Within r²SCAN, the Ca_i defect in diamond cubic Si (in its lowest form at each charge) (remark: the spin is unsure) is found to have a relaxation volume in charge state 0 of 19.0 Å³, a strain derivative of the formation energy in charge state 0 under tensile biaxial strain in the (001) plane of -145 meV/%, a dE_f/dε for uniaxial stress ∥ [110] (ε > 0 in tension, q = 0, min. over orientations) of -72 meV/% and a dE_f/dε for uniaxial stress ∥ [110] (ε > 0 in tension, q = 0, max. over orientations) of -64 meV/%.
Within rev-vdW-DF2, the reaction Ti(NH3)Br4* → Ti(NH2)Br4* + H* on N/Ti-terminated TiN(100) (remark: this method missed its lab check; a much lower path may exist) is found to have a barrier height from the adsorbed reactant to the transition state of 1.64 eV.